Computed values

DFT-HSE06 gives TaCoNiSi3 [R3m] (remark: doubtful: the average over energy may be far from the value at the Fermi level itself, and can even change the other way) an average DOS within approximately ±0.4 eV of the Fermi level of 0.147 states/eV per atom. rVV10 gives SrGe2P2 [R-3m, no. 166] an average DOS within approximately ±0.4 eV of the Fermi level of 0.077 states/eV per atom.